We ran HSE06 on oxygen interstitial close to the amorphous HfO2/amorphous SiO2 interface (1.0 Å into the amorphous HfO2 from interface 2, bonded to 2 Hf + 1 O at charge +2, bonded to 2 Hf + 1 Si at charge -2, Fermi level at the VBM of amorphous HfO2, against O2 molecules) (remark: one site in one model; the defect moves or rebonds away from this site; not converged with the cell's size; not checked against measurements) and found that its E_f (q = -2) is 5.06 eV.
When the gas-phase reaction W(CO)5(NMe3) → W(CO)4(NMe3) + CO is calculated with a collision-limit estimate on ωB97M(2)//PBE0-D3(BJ) (remark: not checked against measurements), the log₁₀ of the upper-bound high-pressure-limit rate coefficient in s⁻¹ at 200 °C is -0.7, the log₁₀ of the upper-bound high-pressure-limit rate coefficient in s⁻¹ at 300 °C is 2.6 and the log₁₀ of the upper-bound high-pressure-limit rate coefficient in s⁻¹ at 400 °C is 4.9.
We ran ωB97M-V/SMD//B3LYP-D4 on the aqueous oxidation of the Al-As bond of Al(OH)2(H2O)-AsH2 (a cluster model of AlAs) by H2O2 (3 further explicit waters, etchant at 1 mol/L, multistep oxidation) (remark: this method missed its lab check; the change with temperature is unreliable; the metal has fewer neighbors than in many solids, so may react far more easily than its film; the metal may hold too few waters; ωB97M-V's barriers on metals are below measured ones) and found that its Δ‡G at 80 °C (greatest increase from the reactants or any preceding local minimum) is 63.6 kJ/mol and its log₁₀(k_TST/s⁻¹) per bond (80 °C, [etchant] = 1 M) is 3.5.
When diffusion of interstitial cobalt in titanium disilicide (space group #63) (axes a < c < b) is calculated with r²SCAN, the Bader charge of Co in the lowest-energy configuration is -2.06 e, the Co magnetic moment in the lowest-energy configuration is 0 μB, the relaxation volume in the lowest-energy state is 13.2 Å^3 and the shortest Co-Si distance in the lowest-energy state is 2.10 Å.
We ran PBEsol on r2SCAN+rVV10 geometries on a freestanding (011)-oriented nonpolar Pbcn Hf0.5Zr0.5O2 thin film with a thickness of 8 cation layers (indexed on a 4.9 × 5.7 × 5.2 Å cell, Hf and Zr in alternate planes, with 2 H2O taken up on each face per 38 Å² cell) (remark: not checked against measurements; it may have no barrier to the lower form; only metastable) and found that its relative energy (references: bulk monoclinic P21/c and free H2O, 0 K) is 237.0 meV per cation.
When C_O in orthorhombic strontium bismuth tantalate (space group #36) (on the 8b site with 1 Ta neighbours at a mean 1.89 Å, in the growth that favours it most, with chemical potentials relative to the elements of -0.5 eV for C and -2.25 eV for O) is calculated with r2SCAN with HSE06 band edges (remark: not checked against measurements), the defect formation energy at the valence band maximum (q = +2) is -0.39 eV and the defect formation energy at the valence band maximum (q = -1) is 8.25 eV.
We ran r²SCAN on aluminum on the zirconium site near the interface of a-ZrO2 on a-Al2O3 (4.7 Å into the amorphous ZrO2 from interface 1, at a site bonded to 6 O, Fermi level at the VBM of amorphous ZrO2, against fcc Al and hcp Zr) (remark: one site in one model; not checked against measurements) and found that its E_f (q = -1) is 4.63 eV.
When an O atom (bonded to 3 Ga; 3.69 Å from the defect) at interstitial H (charge -1; as a hydroxyl; nearest metals In at 2.6 Å, In at 2.6 Å, Ga at 2.7 Å, Ga at 2.8 Å and Ga at 3.0 Å) in amorphous multicomponent oxide with In, Ga and Zn cations in a mole ratio of 1:2:1 is calculated with LAK on r2SCAN geometries (remark: such values missed their lab check; a learned potential made the glass; metals trap two of the electrons, and in HSE06 such forms are almost never as stable as charge +1; includes a lasting rearrangement of the glass), the ¹⁷O C_Q is 4.79 MHz.
We ran RPBE + harmonic transition-state theory on rescaled r2SCAN geometries and vibrations on B migration by the interstitial mechanism in ZrN (space group Fm-3m) (at rest B takes a site of N and pushes that atom out) (remark: not checked against measurements; most of the impurity would be trapped at vacancies, so a measured diffusivity would be lower) and found that its common logarithm of the diffusion constant in m² s⁻¹ at 100 °C is -39.4, its common logarithm of the diffusion constant in m² s⁻¹ at 400 °C is -24.8, its common logarithm of the diffusion constant in m² s⁻¹ at 800 °C is -18.0, its diffusion activation energy Q (from the slope of the Arrhenius plot at 400 °C) is 2.43 eV and its common logarithm of the diffusion frequency factor D₀ in m²/s at 400 °C is -6.6.
When vacancy-mediated tungsten diffusion in Ni2Al3 (space group #164) (on Ni's site, paired with a vacancy of Ni, rich limits set by the pure elements or spontaneous vacancies, ignoring other compounds) is calculated with RPBE on r2SCAN geometries (remark: the same calculation in r2SCAN missed its lab check; an upper bound; diffusion in real samples may be far faster), the Ni-rich activation energy for diffusion via equilibrium vacancies is 3.41 eV and the Al-rich activation energy for diffusion via equilibrium vacancies is 1.92 eV.
We ran HSE06 on r2SCAN geometries on an In atom (bonded to 6 O; 3.20 Å from the defect) at interstitial H (charge +1; as a hydroxyl; nearest metals Ga at 2.3 Å, In at 2.6 Å, In at 2.8 Å, Ga at 3.1 Å and In at 3.2 Å) in amorphous multicomponent oxide with In, Ga and Zn cations in a mole ratio of 2:1:1 (remark: such values missed their lab check, which had only other elements; a learned potential made the glass; includes a lasting rearrangement of the glass) and found that its ¹¹⁵In quadrupolar coupling constant C_Q is -226 MHz.
When monoclinic (P21/c) HfO2 with Sc on 12.5% of the cation sites and W on 6.25% of the cation sites (stress-free, one quasi-random Hf26Sc4W2O64 cell) is calculated with PBEsol (remark: not checked against measurements), the shortest edge length of the pseudo-cubic unit cell is 5.079 Å, the intermediate axis length of the pseudocubic unit cell is 5.161 Å and the longest cell edge in the pseudocubic setting is 5.250 Å.